Calculated properties

At the r2SCAN50 level, ordered Ba₀.₇₅Sr₀.₂₅Cl₂ [Pm3̄m, #221] (remark: doubtful: it includes the strain energy of another functional's geometry) shows an E_mix (ref. SrCl₂ and BaCl₂, both Fm3̄m) of 5.998 meV atom⁻¹.